| Crystal | Space group | System | Functional | Result |
|---|---|---|---|---|
| Sb3Te4 | R-3m | at the lattice parameters of Sb3Se4 | rev-vdW-DF2 | theoretical band gap 0.0 eV |
| Ti2AlO | P63/mmc | - | HSE06 hybrid DFT | bulk elastic modulus 174 GPa |
| Ba2HfSe4 | P21/m | sheared by +1.12% between the [100] and [010] axes | GGA-PBEsol | hole conductivity effective mass (directional harmonic mean) 1.150 m₀; strain energy Es 0.035 meV/atom; shear stress σs 0.032 GPa |
| Ca3CuN2O | P4/mmm | uniaxially strained by +3% along [001] | v2-sregTM | density of states within about 0.2 eV of the Fermi energy 0.551 states/eV per atom |
| C34H44 | P-1 | at 1.5 GPa | HISS | theoretical direct band gap 2.249 eV |
| V2Hf2O7 | C2/m | - | HSE06 hybrid DFT | net magnetization 0.4 μB/atom |
| B1 rubidium fluoride | - | uniaxially strained by -1% along [001] | GGA-PBEsol | strain energy Es 0.539 meV/atom; uniaxial stress (tension positive) -0.609 GPa |
| CuGe2As3 | Cc | at 1 GPa | HSE06 hybrid DFT | theoretical band gap 0.2 eV |